First-principles data

[SCAN] BaB2PbO6 (space group R-3, no. 148) (remark: doubtful: it includes the strain energy of another functional's geometry): E_f = -2.36 eV per atom
[PET-OMat-S (machine-learned potential)] Pd4Ag4Ge (space group I4/mmm, no. 139): E_f = -0.11 eV per atom
[r2SCAN] AgLuO (space group P4/nmm, no. 129): E_f = -2.16 eV per atom
[PET-OMat-S (machine-learned potential)] KRb4H5 (space group R-3m, no. 166): E_f = -0.18 eV per atom
[r2SCAN] Rb2CP2 (space group C2/m): E_f = -0.28 eV per atom
[PET-MAD-S 1.6 (machine-learned potential)] Cd3MgS4 (space group I-42m, no. 121): E_f = -1.04 eV per atom
[RPA@r2SCAN] TiHf2Al (space group P4/mmm, no. 123): E_f = -0.16 eV per atom
[PBEsol] Fe4TiS4 (space group I4/m, no. 87): E_f = -0.58 eV per atom
[optB86b-vdW] Al2GaBSb4 (space group R3m, no. 160) (remark: doubtful: it includes the strain energy of another functional's geometry): E_f = 0.11 eV per atom
[WC] GaNi6Nb (space group P4/mmm, no. 123) (remark: doubtful: it includes the strain energy of another functional's geometry): E_f = -0.35 eV per atom
[PET-OMat-S (machine-learned potential)] Hg3Mg5S8 (space group P3m1, no. 156): E_f = -0.93 eV per atom
[SCAN] AuAgS4 (space group P2/c) (remark: doubtful: it includes the strain energy of another functional's geometry): E_f = -0.11 eV per atom
[HSE06] Al2VHf3C2 (space group P3m1, no. 156): E_f = -0.68 eV per atom
[LDA] GaNb4GeC2 (space group P-6m2, no. 187) (remark: doubtful: it includes the strain energy of another functional's geometry): E_f = -0.62 eV per atom
[r2SCAN] Tl2YLaTe3S (space group Pm, no. 6): E_f = -1.40 eV per atom
[PBEsol] Al3Se2S2 (space group C2/m, no. 12): E_f = -0.85 eV per atom
[r2SCAN] Y4ScN5 (space group I4/m, no. 87): E_f = -1.98 eV per atom
[PBEsol] Co2Si3 (space group P-3m1): E_f = -0.59 eV per atom
[PBEsol] Ag2LaCa (space group Fm-3m, no. 225): E_f = -0.29 eV per atom
[r2SCAN] PtFe2 (space group Fd-3m, no. 227): E_f = -0.16 eV per atom
[r2SCAN] Ru3Ta5 (space group P4/mmm, no. 123): E_f = -0.31 eV per atom
[PBEsol] Mg7Se3Te4 (space group R3m): E_f = -0.97 eV per atom
[PBEsol] Nb2TaGe6 (space group C222, no. 21): E_f = -0.41 eV per atom
[HSE06] Al5PtRu4 (space group P4/mmm, no. 123) (remark: doubtful: it includes the strain energy of another functional's geometry): E_f = -0.95 eV per atom
[r2SCAN+rVV10] NiPTe (space group P3m1, no. 156): E_f = -0.11 eV per atom
[HSE06] Be4TeO3 (space group P-43m) (remark: doubtful: it includes the strain energy of another functional's geometry): E_f = -1.50 eV per atom
[r2SCAN-L] Ti3C2N (space group I4/mmm, no. 139): E_f = -1.33 eV per atom
[PET-MAD-S 1.6 (machine-learned potential)] GaGe (space group Cm): E_f = 0.10 eV per atom
[r2SCAN] V2TiW3C6 (space group P3m1, no. 156): E_f = -0.27 eV per atom
[MACE-MPA-0 (machine-learned potential)] TaNbInC (space group P-3m1): E_f = -0.44 eV per atom
[r2SCAN] FeSr2O3 (space group Immm, no. 71) (remark: doubtful): E_f = -2.48 eV per atom
[LDA] SbAl2B2As5 (space group R3m, no. 160) (remark: doubtful: it includes the strain energy of another functional's geometry): E_f = 0.15 eV per atom